tetragonal TiZrBa₂O₆ (P4mm, No. 99), -2.4% biaxial strain in the (001) plane | rigid-ion Morse (force field) (remark: doubtful) | volume per atom 13.4 Å3/atom